DFT results

Within r2SCAN meta-GGA, LaIr2Ga3 (Cmcm) is found to have an imaginary part of the interband dielectric function at 3 eV of 9.1 and an imaginary part of the interband dielectric function at 5 eV of 9.7.

Within r2SCAN meta-GGA, Sc5PtAg4 (P4/mmm) is found to have an imaginary part of the interband dielectric function at 0.5 eV of 55, an imaginary part of the interband dielectric function at 0.75 eV of 19, an imaginary part of the interband dielectric function at 1 eV of 9.6, an imaginary part of the interband dielectric function at 1.25 eV of 7.2, an imaginary part of the interband dielectric function at 1.5 eV of 6.8 and an imaginary part of the interband dielectric function at 2 eV of 6.1.

Within r²SCAN+rVV10, La5Sn2P2 (Cmce) is found to have an imaginary part of the interband dielectric function at 0.5 eV of 48, an imaginary part of the interband dielectric function at 0.75 eV of 28, an imaginary part of the interband dielectric function at 1 eV of 17, an imaginary part of the interband dielectric function at 1.25 eV of 13, an imaginary part of the interband dielectric function at 1.5 eV of 12 and an imaginary part of the interband dielectric function at 2 eV of 12.

V2Mo (Fmmm) was studied in r2SCAN meta-GGA, where its imaginary part of the interband dielectric function at 0.5 eV equals 56, its imaginary part of the interband dielectric function at 0.75 eV equals 36, its imaginary part of the interband dielectric function at 1 eV equals 30, its imaginary part of the interband dielectric function at 1.25 eV equals 28, its imaginary part of the interband dielectric function at 1.5 eV equals 29 and its imaginary part of the interband dielectric function at 2 eV equals 27.

Within r2SCAN meta-GGA, YAuAl (P-62m) is found to have an imaginary part of the interband dielectric function at 0.5 eV of 15, an imaginary part of the interband dielectric function at 0.75 eV of 21, an imaginary part of the interband dielectric function at 1 eV of 30, an imaginary part of the interband dielectric function at 1.25 eV of 33, an imaginary part of the interband dielectric function at 1.5 eV of 29 and an imaginary part of the interband dielectric function at 2 eV of 18.

CaZrSe3 (P6_3/mmc) was studied in r²SCAN+rVV10, where its imaginary part of the interband dielectric function at 3 eV equals 6.7 and its imaginary part of the interband dielectric function at 5 eV equals 7.3.

TiIr6Zn5 (Cmmm) was studied in r2SCAN meta-GGA, where its imaginary part of the interband dielectric function at 0.5 eV equals 60, its imaginary part of the interband dielectric function at 0.75 eV equals 32, its imaginary part of the interband dielectric function at 1 eV equals 16, its imaginary part of the interband dielectric function at 1.25 eV equals 13, its imaginary part of the interband dielectric function at 1.5 eV equals 12 and its imaginary part of the interband dielectric function at 2 eV equals 15.

Within r2SCAN meta-GGA, Sm2MnGa6 (Fm-3m) is found to have an imaginary part of the interband dielectric function at 0.5 eV of 31, an imaginary part of the interband dielectric function at 0.75 eV of 28, an imaginary part of the interband dielectric function at 1 eV of 27, an imaginary part of the interband dielectric function at 1.25 eV of 24, an imaginary part of the interband dielectric function at 1.5 eV of 24 and an imaginary part of the interband dielectric function at 2 eV of 26.

Th4GeAsSe2 (P2/m) was studied in r²SCAN+rVV10, where its imaginary part of the interband dielectric function at 3 eV equals 6.8 and its imaginary part of the interband dielectric function at 5 eV equals 8.7.

Within r2SCAN meta-GGA, TiTaMnRu (F-43m) is found to have an imaginary part of the interband dielectric function at 3 eV of 30 and an imaginary part of the interband dielectric function at 5 eV of 21.

Ca2LaSiN (P4/mmm) was studied in r2SCAN meta-GGA, where its imaginary part of the interband dielectric function at 0.5 eV equals 11, its imaginary part of the interband dielectric function at 0.75 eV equals 9.6, its imaginary part of the interband dielectric function at 1 eV equals 8.4, its imaginary part of the interband dielectric function at 1.25 eV equals 7.9, its imaginary part of the interband dielectric function at 1.5 eV equals 7.6 and its imaginary part of the interband dielectric function at 2 eV equals 8.2.

Within r2SCAN meta-GGA, SrNiGe (C2/m) is found to have an imaginary part of the interband dielectric function at 3 eV of 7.4 and an imaginary part of the interband dielectric function at 5 eV of 5.1.

BaSn4Bi2 (C2/m) was studied in r²SCAN+rVV10, where its imaginary part of the interband dielectric function at 0.5 eV equals 82, its imaginary part of the interband dielectric function at 0.75 eV equals 71, its imaginary part of the interband dielectric function at 1 eV equals 60, its imaginary part of the interband dielectric function at 1.25 eV equals 51, its imaginary part of the interband dielectric function at 1.5 eV equals 44 and its imaginary part of the interband dielectric function at 2 eV equals 30.

Ca4Ag2Sn (R-3m) was studied in r2SCAN meta-GGA, where its imaginary part of the interband dielectric function at 0.5 eV equals 37, its imaginary part of the interband dielectric function at 0.75 eV equals 31, its imaginary part of the interband dielectric function at 1 eV equals 30, its imaginary part of the interband dielectric function at 1.25 eV equals 31, its imaginary part of the interband dielectric function at 1.5 eV equals 21 and its imaginary part of the interband dielectric function at 2 eV equals 15.

SrCo2P4 (I4/mmm) was studied in r2SCAN meta-GGA, where its imaginary part of the interband dielectric function at 3 eV equals 13 and its imaginary part of the interband dielectric function at 5 eV equals 6.4.

BaAg2BiAs (P4/nmm) was studied in r²SCAN+rVV10, where its imaginary part of the interband dielectric function at 3 eV equals 15 and its imaginary part of the interband dielectric function at 5 eV equals 6.3.

La3Mg3Ir2Au (P-62m) was studied in r2SCAN meta-GGA, where its imaginary part of the interband dielectric function at 3 eV equals 13 and its imaginary part of the interband dielectric function at 5 eV equals 6.7.

Within r2SCAN meta-GGA, V4FeRu5 (P4/mmm) is found to have an imaginary part of the interband dielectric function at 3 eV of 36 and an imaginary part of the interband dielectric function at 5 eV of 11.

Within r2SCAN meta-GGA, ScAg3Au12 (P4/mmm) is found to have an imaginary part of the interband dielectric function at 3 eV of 8.3 and an imaginary part of the interband dielectric function at 5 eV of 5.4.

La6CoIn (C2/m) was studied in r2SCAN meta-GGA, where its imaginary part of the interband dielectric function at 0.5 eV equals 102, its imaginary part of the interband dielectric function at 0.75 eV equals 67, its imaginary part of the interband dielectric function at 1 eV equals 44, its imaginary part of the interband dielectric function at 1.25 eV equals 32, its imaginary part of the interband dielectric function at 1.5 eV equals 28 and its imaginary part of the interband dielectric function at 2 eV equals 19.

AuPb2 (I4/mcm) was studied in r2SCAN meta-GGA, where its imaginary part of the interband dielectric function at 0.5 eV equals 58, its imaginary part of the interband dielectric function at 0.75 eV equals 59, its imaginary part of the interband dielectric function at 1 eV equals 55, its imaginary part of the interband dielectric function at 1.25 eV equals 47, its imaginary part of the interband dielectric function at 1.5 eV equals 39 and its imaginary part of the interband dielectric function at 2 eV equals 30.

Within r2SCAN meta-GGA, La4ScAg (P4/mmm) is found to have an imaginary part of the interband dielectric function at 0.5 eV of 58, an imaginary part of the interband dielectric function at 0.75 eV of 39, an imaginary part of the interband dielectric function at 1 eV of 41, an imaginary part of the interband dielectric function at 1.25 eV of 39, an imaginary part of the interband dielectric function at 1.5 eV of 34 and an imaginary part of the interband dielectric function at 2 eV of 20.

Within r2SCAN meta-GGA, Ni6In2C (Fm-3m) is found to have an imaginary part of the interband dielectric function at 0.5 eV of 64, an imaginary part of the interband dielectric function at 0.75 eV of 48, an imaginary part of the interband dielectric function at 1 eV of 31, an imaginary part of the interband dielectric function at 1.25 eV of 21, an imaginary part of the interband dielectric function at 1.5 eV of 17 and an imaginary part of the interband dielectric function at 2 eV of 13.

Within r2SCAN meta-GGA, Ti8C3P2N3 (P-3m1) is found to have an imaginary part of the interband dielectric function at 3 eV of 11 and an imaginary part of the interband dielectric function at 5 eV of 9.7.